First-principles data

ZnPdF6 in R-3 | r2SCAN shifted to the HSE06 gap | absorption threshold for vertical transitions at α = 1 μm⁻¹: 4.09 eV | calculated absorption onset relative to the band gap: 0.22 eV | absorption threshold for vertical transitions at α = 10 μm⁻¹: 4.27 eV | α_dir(589 nm): 0.00 per μm | maximum theoretical PV efficiency for a 0.5-micrometer-thick absorber (direct absorption only): 0.0 %
orthorhombic NaBaVO4 in Cmcm | r2SCAN shifted to the HSE06 gap | absorption threshold for vertical transitions at α = 1 μm⁻¹: 5.30 eV | calculated absorption onset relative to the band gap: 0.31 eV | absorption threshold for vertical transitions at α = 10 μm⁻¹: 5.38 eV | α_dir(589 nm): 0.00 per μm | maximum theoretical PV efficiency for a 0.5-micrometer-thick absorber (direct absorption only): 0.0 %